Relaxed structures from a DFT study of the gas-phase abstraction Rh(acac)(cod) + CH3 → Rh(cyclo[CH2CH2CHCHCH2CHCHCH])(acac) + CH4; acac: acetylacetonate, cod: 1,5-cyclooctadiene

They can include metastable forms and fragments. Learned potentials proposed many of the starting structures.

The reactants' complex (14 C, 22 H, 2 O and 1 Rh atoms, doublet), relaxed in ωB97X-D3(BJ):
39
pbc="F F F"
Rh 0.054 0.043 0.127
C 0.985 0.706 -4.06
H 0.811 0.111 -4.967
H 2.06 0.928 -3.969
H 0.459 1.669 -4.148
C 0.518 0.007 -2.803
O 0.711 0.66 -1.733
C -0.064 -1.271 -2.913
H -0.159 -1.682 -3.918
C -0.46 -2.102 -1.849
C -0.966 -3.494 -2.158
H -1.984 -3.6 -1.754
H -0.975 -3.712 -3.234
H -0.33 -4.229 -1.64
O -0.429 -1.816 -0.613
C 1.494 1.414 0.865
H 2.061 1.74 -0.013
C 0.207 1.961 1.01
H -0.099 2.685 0.249
C -0.529 2.05 2.346
H 0.206 2.228 3.147
H -1.175 2.94 2.335
C -1.383 0.804 2.659
H -1.422 0.625 3.75
H -2.42 0.983 2.344
C -0.894 -0.442 1.946
H -1.663 -1.184 1.709
C 0.438 -0.893 2.002
H 0.617 -1.944 1.752
C 1.514 -0.194 2.824
H 2.184 -0.95 3.263
H 1.046 0.324 3.676
C 2.325 0.784 1.967
H 3.152 0.239 1.485
H 2.795 1.571 2.588
C -1.936 0.693 -0.472
H -2.585 -0.195 -0.444
H -1.811 1.045 -1.506
H -2.355 1.494 0.149
